rev-vdW-DF2 gives Ge_B in free-standing monolayer h-BN (remark: depends on the cell's size; a lower bound, as the guest's own compounds aren't counted; not checked against measurements) a neutral defect formation energy (B-rich, Ge from diamond-structure Ge) of 4.71 eV and a neutral defect formation energy (N-rich, Ge from diamond-structure Ge) of 2.16 eV.
r²SCAN+rVV10 predicts that substitutional N at the Se site in a freestanding 2H-WSe2 monolayer under a tensile biaxial strain of 4% (remark: a lower bound, as the guest's own compounds aren't counted; not checked against measurements) has a formation energy of the neutral defect under W-rich conditions, with μ_N referenced to N2 gas of 0.79 eV and a formation energy of the neutral defect under Se-rich conditions, with μ_N referenced to N2 gas of 1.53 eV.
r²SCAN+rVV10 predicts that vanadium on W's site beside an adatom of H in free-standing monolayer 2H-WS2 (remark: the same atoms are lower as another defect; a lower bound, as the guest's own compounds aren't counted; not checked against measurements) has a formation energy E_f (q = 0, W-rich, μ_V from bcc V, μ_H from H2 gas) of 0.18 eV and a formation energy E_f (q = 0, S-rich, μ_V from bcc V, μ_H from H2 gas) of -2.37 eV.
HSE06 hybrid DFT predicts that C substituting for S in free-standing monolayer 1T-PtS2 (remark: a hybrid suits the metal reservoir poorly; not checked against measurements) has a formation energy when neutral (from graphite and α-S) of 3.95 eV.
HSE06 hybrid DFT gives substitutional Zr on the Mo site next to Se vacancy in freestanding 2H-MoSe2 monolayer (remark: not checked against measurements) a formation energy when neutral (from hcp Zr, bcc Mo and solid Se) of 1.89 eV.
rev-vdW-DF2 predicts that isolated potassium adatom on an unsupported 2H-MoS2 monolayer (remark: depends on the cell's size; not checked against measurements) has an E_f(q = 0), μ_K = μ(bcc K) of -0.90 eV.
HSE06 hybrid DFT gives a vacancy of Cl in free-standing monolayer ZrNCl (β) (remark: depends on the cell's size; not checked against measurements) a ΔHf(q = 0) vs Cl2 gas of 3.54 eV.
HSE06 hybrid DFT predicts that Ge on Sn's site beside a vacancy of S in free-standing monolayer 1T-SnS2 (remark: a lower bound, as the guest's own compounds aren't counted; not checked against measurements) has a neutral defect formation energy (Sn-rich, Ge from diamond-structure Ge) of 1.60 eV and a neutral defect formation energy (S-rich, Ge from diamond-structure Ge) of 0.92 eV.